r²SCAN+rVV10 run on monoclinic ZrO₂ (P21/c) alloyed with Si at 6.25% of the metal sites, εxx = εyy = +2% referred to the polar phase's (001) plane, this phase's own lowest-energy orientation, one SQS realization, Zr₃₀Si₂O₆₄ finished: mean Born effective charge of Si = 4.07 e, mean Born effective charge of Zr = 5.26 e, mean Born effective charge of O = -2.59 e
r²SCAN+rVV10 run on monoclinic HfO₂ (P21/c) alloyed with Si at 6.25% of the metal sites, εxx = εyy = -1% referred to the polar phase's (111) plane, this phase's own lowest-energy orientation, one SQS realization, Hf₃₀Si₂O₆₄ (remark: the monoclinic phase is strongly distorted) finished: mean Born effective charge of Si = 4.12 e, mean Born effective charge of Hf = 5.16 e, mean Born effective charge of O = -2.55 e